Calculated properties

crystal & case & theory & remark & ΔE$_{B}$(Ga 1s, initial state) with respect to the pristine-film Ga average [eV] & initial-state ΔBE(Ga 1s) vs. the same atom without the defect [eV] \\
\hline
amorphous InGaZnO4 & Ga atom (bonded to 4 O; 2.47 Å from the defect) at interstitial H (charge +1; as a hydroxyl; nearest metals In at 2.5 Å, Ga at 2.5 Å, Zn at 2.5 Å, In at 2.5 Å and In at 3.0 Å) & r²SCAN & not checked against measurements; a learned potential made the glass; without the cell's charged background, about 0.2 eV higher per unit of positive charge; with the core hole its sign may differ & 0.31 & 0.25 \\